First-principles data

Within rVV10, a sheet of trigonal PtSSe (space group P-3m1, No. 164) (1L) is found to have a cleavage energy of 0.49 J/m².

K-site Cd in cubic KO3Ta (1 out of 8) was studied in r2SCAN meta-GGA (remark: doubtful), where its ΔE_sub equals 3.65 eV.

monoclinic GaIn5Se5Te (space group Cm, No. 8) was studied in PET-MAD-S 1.6+D3(BJ) (machine-learned potential) (remark: without LO-TO splitting), where its highest-frequency Γ mode without LO–TO splitting equals 254 cm-1.

The (010) surface of Ba2N2F (space group C2/c) (8.2 Å film) was studied in r2SCAN meta-GGA, where its electron affinity (EA) equals 0.92 eV.

monoclinic In-Au-Bi compound InAu2Bi (space group Cm, No. 8) was studied in GGA-PBEsol, where its D(E) averaged from about 0.4 eV below to about 0.4 eV above EF equals 0.371 states/eV per atom.

the trigonal Ba-Zn-Bi compound BaZn2Bi2(10-11) surface (space group P-3m1, No. 164) (film thickness 3.6 Å) was studied in HSE06 hybrid DFT, where its theoretical minimum direct band gap equals 0.946 eV.

Within vdW-DF-cx, a sheet of Bi2Sb2S3Te3 (space group P2/m) (3 layers) is found to have an ionisation energy of 5.14 eV.

cubic Ti-Rh-Cu-Sn compound TiRhCuSn (space group F-43m, No. 216) was studied in r2SCAN meta-GGA, where its mean atomic volume equals 15.3 Å³ per atom.

Al-site In in hexagonal ZrNbAlC (zirconium niobium aluminum carbide) (space group P6_3mc, No. 186) (1 out of 8) was studied in HSE06 hybrid DFT (remark: doubtful: it includes the strain energy of another functional's geometry), where its ΔE_sub equals 0.17 eV.

Within r2SCAN meta-GGA, Ga-site Si (next to 4 As) in rhombohedral Al4As5Ga2Sb (space group R3, No. 146) (1 out of 8) (remark: doubtful) is found to have a ΔE_sub of 1.81 eV.

A sheet of monoclinic PtSe4 (platinum selenide) (space group P2_1/c, No. 14) (2L) was studied in r²SCAN+D3(BJ), where its work function φ equals 5.04 eV.

Within HSE06 hybrid DFT, Tl-site In (6-fold site) in monoclinic Br9Nb2S4Tl5 (space group C2/m, No. 12) (1 out of 10) is found to have a theoretical largest eigenvalue gap in the neighborhood of the Fermi level of 2.684 eV and a theoretical E_gap (HOMO-LUMO) of 2.684 eV.

Within DFT-LDA, C-site S (6-fold site) in rhombohedral Al6C3N2 (space group R-3m, No. 166) (1 out of 12) (remark: doubtful) is found to have a total spin moment ms of the cell of 0.439 μ_B and a maximum spin magnetic moment on a single atom of 0.058 μ_B.

In-site vanadium in tetragonal AgInS2 (1 out of 10) was studied in HSE06 hybrid DFT, where its ΔE_sub equals -1.10 eV.

Within GGA-PBEsol, orthorhombic SbTeTi (space group Immm, No. 71) is found to have a D(E) averaged from about 0.2 eV below to about 0.2 eV above EF of 0.193 states/eV per atom, a Voigt–Reuss–Hill shear modulus of 57.73 GPa, a Young's modulus E in the Hill approximation of 141.2 GPa, a Poisson's ratio (Hill) of 0.223, a speed of sound (longitudinal, polycrystalline) of 4.692 km/s and an aggregate shear-wave velocity VS of 2.802 km/s.

Within SevenNet-0 (machine-learned potential), orthorhombic Al2Ga2MgO8Zn (space group Imm2, No. 44) is found to have a Voigt–Reuss–Hill shear modulus of 76.39 GPa, a Young's modulus E in the Hill approximation of 199.7 GPa, a highest Γ-point phonon frequency of the simulation cell of 694.3 cm-1, a Poisson's ratio (Hill) of 0.307, a speed of sound (longitudinal, polycrystalline) of 7.593 km/s and an aggregate shear-wave velocity VS of 4.008 km/s.

In substituting for Sn in Zr5BSn3 (space group P63/mcm) (1 in 12) was studied in r²SCAN+SOC, where its D(E) averaged from about 0.4 eV below to about 0.4 eV above EF equals 0.593 states/eV per atom.

The (10-11) surface of D019 WIr3 (space group P63/mmc) (16.1 Å film) was studied in GGA-PBEsol, where its D(E) averaged from about 0.2 eV below to about 0.2 eV above EF equals 0.734 states/eV per atom.

Within HSE06 hybrid DFT, a neutral Sn vacancy (site 3 of 6) in trigonal GeSi5Sn6 (space group P3m1, No. 156) (36-site supercell) (remark: doubtful: the moment doesn't fit the electron count, so bands are partly filled on this k-mesh) is found to have a theoretical E_gap (HOMO-LUMO) of 0.000 eV, a total spin moment ms of the cell of 1.486 μ_B and a maximum spin magnetic moment on a single atom of 0.108 μ_B.

Cu-site Au (site 1 of 4) in triclinic Pt-Cu compound Pt5Cu4 (space group P1, No. 1) (1 out of 16) was studied in GGA-PBEsol, where its ΔE_sub equals 0.34 eV.

Within r2SCAN meta-GGA, the (010) surface of monoclinic ScIn2GaN4 (scandium indium gallium nitride) (space group Cm, No. 8) (film thickness 6.4 Å) is found to have an ionisation energy of 4.54 eV.

Within GFN1-xTB (tight binding), rhombohedral Nb17FeS18 (niobium iron sulfide) (space group R3m, No. 160) (remark: doubtful: it relaxed to a cell whose proportions differ from the given one's by over 8%) is found to have a D(E) averaged from about 0.4 eV below to about 0.4 eV above EF of 1.678 states/eV per atom.

Within r2SCAN meta-GGA, a neutral Y vacancy (site 1 of 2) in Y6InTe5 (space group C2/m) (36-atom cell) is found to have a D(E) averaged from about 0.4 eV below to about 0.4 eV above EF of 0.356 states/eV per atom.

Within GGA-PBEsol, W-site Cr in orthorhombic WIrO4 (tungsten iridium oxide) (space group Cmmm, No. 65) (1 out of 4) is found to have a D(E) averaged from about 0.4 eV below to about 0.4 eV above EF of 0.356 states/eV per atom, a spin polarization around the Fermi energy of 11.11 %, a total spin moment ms of the cell of 1.632 μ_B and a maximum spin magnetic moment on a single atom of 2.327 μ_B.

Within HSE06 hybrid DFT, the monoclinic Pt-Ni-Al compound Pt6Ni5Al(100) surface (space group C2/m, No. 12) (film thickness 12.9 Å) is found to have a theoretical Eg of 0.00 eV.

Within HISS, the orthorhombic Y-Zr-Zn compound YZr5Zn6(001) surface (space group Immm, No. 71) (film thickness 21.2 Å) is found to have a D(E) averaged from about 0.2 eV below to about 0.2 eV above EF of 0.460 states/eV per atom.

Within HISS, BaYNO (space group Pca21) is found to have a theoretical minimum direct band gap of 3.364 eV.

The (110) surface of SnCoGe (space group F-43m) (10.4 Å film) was studied in DFT-LDA, where its theoretical Eg equals 0.00 eV.

Within GGA-PBEsol, V8CrW3 (space group C2/m) is found to have a mean Cr–neighbor distance (14 nearest neighbors) of 2.780 Å and a mean W–neighbor distance (14 nearest neighbors) of 2.788 Å.

Within rev-vdW-DF2, trigonal HfTi2Te6 (hafnium titanium telluride) (space group P-31m, No. 162) (remark: doubtful: it includes the strain energy of another functional's geometry) is found to have a formation enthalpy of -0.75 eV atom⁻¹.

the monoclinic BrF2HgRb(010) surface (space group P2_1/m, No. 11) (film thickness 4.8 Å) was studied in GGA-PBEsol, where its surface energy σ equals 0.13 J/m².

monoclinic Ag4AlGa3S8 (silver aluminum gallium sulfide) (space group C2, No. 5) was studied in rMS-RPBEl, where its theoretical Eg equals 1.61 eV.